DFT results

We ran PBEsol + transition-state theory with r2SCAN vibrations on orthorhombic Al3 Ni5 (space group Cmmm, #65) (stoichiometric crystal, with the a axis shorter than b) (remark: the same calculation in r2SCAN missed its lab check on diffusion in compounds; a lower path may exist) and found that its Arrhenius activation energy at 300 °C of the net-transport (not tracer) diffusivity of whole formula units (along c) is 2.94 eV, its log10 of the net-transport (not tracer) diffusivity of whole formula units in cm²/s at 100 °C (along c) is -40.6, its log10 of the net-transport (not tracer) diffusivity of whole formula units in cm²/s at 300 °C (along c) is -26.8 and its log10 of the net-transport (not tracer) diffusivity of whole formula units in cm²/s at 400 °C (along c) is -22.9.

When N_O in a-Ga2O3 (charge +1, as N bonded to an O, with O bonded to Ga at 1.88 Å, Ga at 2.09 Å, and N bonded to Ga at 1.92 Å, Ga at 1.92 Å, Ga at 1.98 Å) is calculated with r²SCAN (remark: a learned potential made the glass), the O-N bond length is 1.505 Å, the highest harmonic wavenumber of the defect's atoms, with the host held is 826 cm-1, the Bader charge of that O is -0.88 e and the Bader charge of that N is -0.93 e.

We ran LDA on polar orthorhombic (Pca21) ZrO2 with Sc on 3.12% of the cation sites and V on 3.12% of the cation sites (stress-free, one quasi-random Zr30ScVO64 cell) (remark: not checked against measurements) and found that its lattice constant a is 5.217 Å, its lattice constant b is 5.005 Å and its lattice constant c is 5.025 Å.

When H2 adsorbed on a full inhibitor layer of 3-hexyne (bound by hexyne → C6H9* + ½ H2; 3.2 per nm²) on bare Ru(0001) slab (1.57 nm² cell) is calculated with r2SCAN+rVV10 (remark: this method missed its lab check on layers' densities and losses), the molecular adsorption energy (negative if bound) is -0.06 eV.

When a freestanding (0001) thin film (t = 0.84 nm) of hexagonal Si2 V1 (space group P6_222, #180) (4 atomic layers, 300 K, current along [11-20]) is calculated with RPBE on rescaled r2SCAN geometries (remark: not checked against measurements), the ballistic conductance per width is 3.70 G₀/nm, the ballistic conductance per cross-sectional area is 0.336 ×10¹⁵ S/m², the ratio to the bulk's ballistic conductance per area is 0.806, the ratio to the bulk's conductivity (at the same constant relaxation time) is 0.977 and the share of the ballistic conductance in the majority spin channel is 37 %.

When the gas-phase dissociation n-C3F7OCH3 → C2F5 + CH3OCF2 (parent molecule: heptafluoropropyl methyl ether) is calculated with B2GP-PLYP-D3(BJ)//ωB97X-D3(BJ) (remark: not checked against measurements), the bond dissociation energy at 0 K is 3.79 eV.

We ran HSE06 on defect complex V_O + 2 H near the heterointerface of a monoclinic HfO2(001) film on amorphous SiO2 (1.5 Å into the monoclinic HfO2 from interface 1) (remark: one site in one model; not checked against measurements) and found that its passivation reaction energy (negative if exothermic) exchanging atoms with H2 molecules (Fermi level at mid-gap of monoclinic HfO2) is -1.59 eV.

We ran harmonic transition-state theory on RPBE//rev-vdW-DF2 on the reaction Ir(EtCp)(cod)* → Ir(cod)* + (EtCp)* on Ir(111) precovered with 1.2 (EtCp) per nm² (1.61 nm² cell, cod: 1,5-cyclooctadiene) (remark: the barrier may be too high, as the path starts above the reactants' lowest state; the saddle is mainly another motion than the bond's breaking; may be too fast, as any rise to the separated fragments isn't counted; the reactant is unbound in this method, so this means little) and found that its log10 of the forward rate constant in s⁻¹ (200 °C) is -3.0, its log10 of the forward rate constant in s⁻¹ (300 °C) is -0.2 and its log10 of the forward rate constant in s⁻¹ (400 °C) is 1.7.

We ran HSE06 on r2SCAN geometries on an O atom (bonded to 2 In and 2 Zn at 2.01 to 2.19 Å) in amorphous InZnO_x (In/Zn = 1/1) (defect-free, quenched sample 1) (remark: such values missed their lab check; a learned potential made the glass) and found that its quadrupole coupling C_Q of ¹⁷O is 2.71 MHz.

When an O atom (bonded to 3 In and 1 Ga at 1.88 to 2.24 Å) in a-In–Ga–Zn–O with cation ratio In:Ga:Zn = 4:2:3 (defect-free, quenched sample 5) is calculated with HSE06 on r2SCAN geometries (remark: such values missed their lab check; a learned potential made the glass; the sign means little, as η is near 1), the quadrupole coupling C_Q of ¹⁷O is -0.91 MHz.

We ran ωB97M-V//PBE0-D3(BJ) on the gas-phase reaction [Zn(iPr)2]2 → 2 Zn(iPr)2 (remark: not checked against measurements; the dimer is a loose pair) and found that its dissociation enthalpy at 298 K is 32.3 kJ/mol, its Gibbs energy of reaction at 298 K and 1 bar is -24 kJ/mol, its Gibbs energy of reaction at 500 K and 1 bar is -66 kJ/mol and its Gibbs energy of reaction at 700 K and 1 bar is -107 kJ/mol.

When an In atom (bonded to 6 O; 3.59 Å from the defect) at an O vacancy (charge 0; the missing O was bonded to 1 In and 3 Zn; nearest metals In at 1.5 Å, Zn at 1.8 Å, Zn at 1.9 Å, Zn at 2.6 Å and Zn at 3.0 Å) in a-In–Ga–Zn–O with cation ratio In:Ga:Zn = 5:1:6 is calculated with LAK on r2SCAN geometries (remark: such values missed their lab check, which had only other elements; a learned potential made the glass), the quadrupole coupling C_Q of ¹¹⁵In is 238 MHz.

When the gas-phase ion-pair formation e⁻ + P(NMe2)2 → P(NMe2)⁺ + NMe2⁻ + e⁻ is calculated with ωB97M-V//ωB97X-D3(BJ) (remark: not checked against measurements), the thermochemical threshold energy at 0 K is 9.13 eV.

When S_O–S_O in alpha-quartz SiO2 (space group P3_221, #154) (charge 0, atom: Si with 3 O at 1.61 to 1.62 Å and 1 S at 2.09 Å, 2.1 Å from the defect) is calculated with r²SCAN, the Bader charge of Si (ground state) is 3.12 e and the change in the Bader charge of Si (from the perfect crystal) is -0.11 e.

We ran r2SCAN+rVV10 on the etch step (*Si)2(*SiF)CF + HF(g) → (*Si)(*SiF)CHF + *SiF (HF breaking the C-Si back bond; C in place of the reacting Si atom) on Si(100)-(2×1), with one F on each dimer atom (1.18 nm² cell) and found that its change in the cell's outward dipole (at the transition state, from the surface before the step) is -0.06 e Å, its Hirshfeld charge of the reacting Si atom (at the transition state) is 0.13 e, its Hirshfeld charge of the reacting C atom (at the transition state) is -0.12 e, its Hirshfeld charge of the reacting F atom (at the transition state) is -0.13 e, its Hirshfeld charge of the reacting H atom (at the transition state) is 0.06 e and its change in the cell's outward dipole (with the products adsorbed, from the surface before the step) is 0.02 e Å.

We ran PBEsol on Pca2₁ Hf0.5Zr0.5O2 with 3.12% Sr on cation sites, compensated by vacancies on 1.56% of O sites ((111) film at +1% biaxial strain, one quasi-random Zr16Hf15SrO63 cell, single domain, axis 1 the long one and 3 along the polarization as counted from fluorite) (remark: not checked against measurements) and found that its piezoelectric constant e33 is -1.28 C/m², its piezoelectric constant e31 is -1.62 C/m², its piezoelectric constant e32 is -1.63 C/m², its piezoelectric constant e15 is -0.30 C/m² and its piezoelectric constant e24 is 0.65 C/m².

When C2H4 adsorbed on fluorinated rutile TiO2(110) with 5.2 terminal and 5.2 bridging F per nm² (coverage 0.87 per nm², intact) is calculated with RPBE-D3//r2SCAN+rVV10 (remark: not checked against measurements; depends on the slab's thickness; the surface is metastable, as it has a lower form), the adsorption energy (negative if bound) is -0.24 eV.

We ran LAK on r2SCAN geometries on an O atom (neighbours Zn at 1.99 Å (which has 4 O), In at 2.05 Å (4 O), In at 2.12 Å (5 O), Zn at 2.12 Å (4 O); 3.0 Å from the defect) at an O vacancy (charge 0; the missing O was bonded to 1 In, 1 Ga and 1 Zn; nearest metals Ga at 1.6 Å, Zn at 1.6 Å, In at 2.0 Å, In at 3.5 Å and Ga at 3.6 Å) in amorphous In-Ga-Zn oxide (In:Ga:Zn = 2:1:2) (remark: such values missed their lab check; a learned potential made the glass) and found that its quadrupole coupling C_Q of ¹⁷O is 3.30 MHz and its field-gradient asymmetry η is 0.21.

When the reaction BuPO3H2 → O2P(OH)Bu* + H* (by O-H scission; BuPO3H2 = butylphosphonic acid) on model Ru native oxide: disordered RuO2 overlayer on Ru(0001), 3.8 OH per nm² (1.57 nm² cell) is calculated with rev-vdW-DF2//r2SCAN+rVV10 (remark: r2SCAN+rVV10 missed its lab check on barriers; a lower path may exist; a structure isn't fully relaxed; its electronic state is in doubt; one patch of a glass that a learned potential made), the transition-state energy (relative to the separated reactants) is -1.53 eV.

When pseudomorphic Os on Ag(111) (1 monolayer) is calculated with r2SCAN+rVV10, the work function is 5.82 eV, the shortest distance from the first layer to substrate Ag is 2.82 Å, the Bader charge per atom of the first layer is -0.07 e, the magnitude of the top layer's Hirshfeld spin moment per atom is 1.12 μB and the top layer's d-band centre relative to the Fermi level is -0.96 eV.

When gaseous RuCl4 (10 Pa in 100 Pa of N2) is calculated with ωB97M(2)//PBE0-D3(BJ) (remark: not checked against measurements; a ground state's spin is unsure), the log10 of the equilibrium fraction of formula units that are monomers (100 °C) is -0.7, the log10 of the equilibrium fraction of formula units that are monomers (200 °C) is 0.0, the log10 of the equilibrium fraction of formula units that are monomers (300 °C) is 0.0 and the log10 of the equilibrium fraction of formula units that are monomers (400 °C) is 0.0.

When a Zn_Si center in sinoite (Si2N2O) (charge -1, spin 1/2, about C1 symmetry, nucleus: N with 2 Si at 1.73 Å and 1 Zn at 2.03 Å, with the most spin) is calculated with PBEsol on HSE06 geometries, the isotropic ¹⁴N hyperfine coupling a is 13.1 MHz, the axial ¹⁴N hyperfine coupling b (A∥ = a + 2b) is 24.7 MHz, the quadrupole coupling eQVzz/h of ¹⁴N is 2.66 MHz and the net spin on the atom (in its Voronoi cell) is 0.533 electrons.

When the aqueous cleavage of the Si-N bond of Si(NHSiH3)2F-NHSiH3 (a cluster model of silicon nitride) by H2O2 (keeping its O-O bond) (3 further explicit waters, etchant at 1 mol/L, associative path) is calculated with PBE0-D3(BJ)/SMD//B3LYP-D4 (remark: this method missed its lab check; ωB97M-V's Si-N barriers are far below those from measured etch rates), the Gibbs energy barrier at 25 °C (largest rise from the reactants or any minimum reached first) is 66.6 kJ/mol and the log10 of the Eyring rate per bond in s⁻¹ (25 °C, 1 mol/L of etchant) is 1.1.

We ran PBE0-D3(BJ)//ωB97X-D3(BJ) on the gas-phase proton-transfer reaction WF6 + H2O2 → W(OOH)F5 + HF (remark: the same calculation in ωB97M-V missed its lab check on activation energies) and found that its activation enthalpy at 298 K (from separated reactants, singlet path) is 73.8 kJ/mol.

We ran PBEsol on Ni_Cu–Va_Cu in Cu (in the lowest form on its migration path) (remark: a rival form or path lies close; this method missed its lab check) and found that its isotropic principal value of the elastic dipole (positive if it expands the crystal) is -5.4 eV.

We ran rev-vdW-DF2 on the CH2CHCH2 adsorbate on the CoSi(100) slab with mixed Co–Si termination and a pre-existing adlayer of 8.5 SiCl units per nm² (1.17 nm² cell) (remark: this method missed its lab check on clean surfaces; the program warned about an electronic state; an adsorbed state may be short-lived; the search may have missed a lower arrangement of the layer) and found that its formation energy (against CH4(g) and H2(g)) is 4.09 eV.

When the reaction cyclo[CH(SiCl2)CHCHCHCH]* → (Cp)* + SiCl2* on Si-terminated TaSi2(10-12) is calculated with RPBE//rev-vdW-DF2 (remark: no saddle was found on the path), the energy of the proposed path's top above the adsorbed reactant is 0.68 eV.

When the loss of OH from RuCl(OH) to give RuCl in the gas phase is calculated with CCSD(T)//ωB97X-D3(BJ) (remark: not checked against measurements), the bond dissociation energy at 0 K is 3.93 eV.

When a surface Zn atom (bonded to 3 O, and to O of the adsorbate; 1.3 Å below the adsorbate-free surface's top heavy atom) beside reacted H2O2 (split into HO2 (on Zn) and H (on O)) on bare non-crystalline InGaZnO4 (coverage 0.86 per nm²) is calculated with r2SCAN on r2SCAN+rVV10 geometries (remark: one small patch, and a learned potential made the glass; other products may be lower), the Bader charge of Zn (ground state) is 1.30 e and the Bader charge of Zn (with the core hole, counting its charge) is 1.90 e.

When aqueous [Ru(OH)(H2O)5]⁺ (octahedral, singlet) is calculated with ωB97M-V/SMD//B3LYP-D4 with no outer waters, the Wiberg bond order from Ru to hydroxide is 0.46, the lowest Wiberg bond order from Ru to water is 0.22 and the highest Wiberg bond order from Ru to water is 0.28.

When a Hg_Si center in beta-Si3N4 (net spin 2 μB at charge 0 and 1 μB at charge -1) is calculated with DD-r2SCAN (remark: such values missed their lab check), the vertical emission energy if radiative (electron capture at charge 0) is 4.76 eV, the vertical photoionization energy (electron release from charge -1) is 6.16 eV, the vertical emission energy if radiative (hole capture at charge -1) is 0.79 eV and the vertical photoionization energy (hole release from charge 0) is 2.19 eV.

We ran ωB97M-V//ωB97X-D3(BJ) on the gas-phase ion-pair formation e⁻ + TaF4(NH2) → TaF3(NH2)⁺ + F⁻ + e⁻ (remark: not checked against measurements) and found that its thermochemical threshold energy at 0 K is 9.69 eV.